DFT results

| formula | theory | remark | log10 of the forward rate constant in s⁻¹ (200 °C) | log10 of the forward rate constant in s⁻¹ (300 °C) | log10 of the forward rate constant in s⁻¹ (400 °C) | log10 of the backward rate constant in s⁻¹ (300 °C, per site at unit coverages) |
|---|---|---|---|---|---|---|
| the reaction MoOF2* → MoF2* + O* on Mo(321) | harmonic transition-state theory on r2SCAN+rVV10//rev-vdW-DF2 | the same calculation in rev-vdW-DF2 missed its lab check on barriers | 7.2 | 8.2 | 8.9 | 5.8 |
| PH₂* dissociation to PH* + H* at the (0001) surface of ruthenium | harmonic transition-state theory on RPBE//rev-vdW-DF2 | the saddle is mainly another motion than the bond's breaking | 10.0 | 10.5 | 10.8 | 5.4 |